We ran r²SCAN on cubic Nb3Zn3C (space group Fd-3m) and found that its unscreened plasma frequency is 1.62 eV, its rms Fermi velocity ⟨v_F²⟩^(1/2) is 2.19 ×10⁵ m/s and its electrical resistivity times electron MFP is 44.4 ×10⁻¹⁶ Ω m².

We ran r²SCAN on monoclinic Sc6NS5 (space group C2/m) and found that its unscreened plasma frequency is 3.62 eV, its rms Fermi velocity ⟨v_F²⟩^(1/2) is 4.37 ×10⁵ m/s, its electrical resistivity times electron MFP is 17.2 ×10⁻¹⁶ Ω m², its minimum plasma energy ħω_p is 3.19 eV, its max. plasma freq. is 3.95 eV and its resistivity scaling figure of merit ρλ for the best axis is 15.2 ×10⁻¹⁶ Ω m².

When Sr2Mg17 (space group P63/mmc) is calculated with r²SCAN, the unscreened plasma frequency is 3.56 eV, the rms Fermi velocity ⟨v_F²⟩^(1/2) is 5.28 ×10⁵ m/s, the electrical resistivity times electron MFP is 22.3 ×10⁻¹⁶ Ω m², the minimum plasma energy ħω_p is 3.47 eV, the max. plasma freq. is 3.74 eV and the resistivity scaling figure of merit ρλ for the best axis is 20.5 ×10⁻¹⁶ Ω m².

When monoclinic Mg2Ni2Ga (space group C2/c) is calculated with r²SCAN, the unscreened plasma frequency is 3.92 eV, the rms Fermi velocity ⟨v_F²⟩^(1/2) is 5.31 ×10⁵ m/s, the electrical resistivity times electron MFP is 18.8 ×10⁻¹⁶ Ω m², the minimum plasma energy ħω_p is 3.02 eV, the max. plasma freq. is 5.23 eV and the resistivity scaling figure of merit ρλ for the best axis is 11.6 ×10⁻¹⁶ Ω m².

When CoSbSe (space group Pmn21) is calculated with r²SCAN, the unscreened plasma frequency is 1.04 eV, the rms Fermi velocity ⟨v_F²⟩^(1/2) is 2.60 ×10⁵ m/s, the electrical resistivity times electron MFP is 123 ×10⁻¹⁶ Ω m², the minimum plasma energy ħω_p is 0.85 eV, the max. plasma freq. is 1.25 eV and the resistivity scaling figure of merit ρλ for the best axis is 96.8 ×10⁻¹⁶ Ω m².

We ran r²SCAN on rhombohedral Y4MgZn2Al (space group R-3m) and found that its unscreened plasma frequency is 3.48 eV, its rms Fermi velocity ⟨v_F²⟩^(1/2) is 3.56 ×10⁵ m/s, its electrical resistivity times electron MFP is 16.2 ×10⁻¹⁶ Ω m², its minimum plasma energy ħω_p is 3.39 eV, its max. plasma freq. is 3.52 eV and its resistivity scaling figure of merit ρλ for the best axis is 15.7 ×10⁻¹⁶ Ω m².

We ran r²SCAN on La2CoNiC (space group P4/mmm) and found that its unscreened plasma frequency is 3.06 eV, its rms Fermi velocity ⟨v_F²⟩^(1/2) is 3.81 ×10⁵ m/s, its electrical resistivity times electron MFP is 21.4 ×10⁻¹⁶ Ω m², its minimum plasma energy ħω_p is 2.77 eV, its max. plasma freq. is 3.19 eV and its resistivity scaling figure of merit ρλ for the best axis is 19.2 ×10⁻¹⁶ Ω m².

We ran r²SCAN on rhombohedral LaPdAgAu (space group R3m) and found that its unscreened plasma frequency is 4.18 eV, its rms Fermi velocity ⟨v_F²⟩^(1/2) is 6.36 ×10⁵ m/s, its electrical resistivity times electron MFP is 18.6 ×10⁻¹⁶ Ω m², its minimum plasma energy ħω_p is 2.90 eV, its max. plasma freq. is 4.69 eV and its resistivity scaling figure of merit ρλ for the best axis is 15.2 ×10⁻¹⁶ Ω m².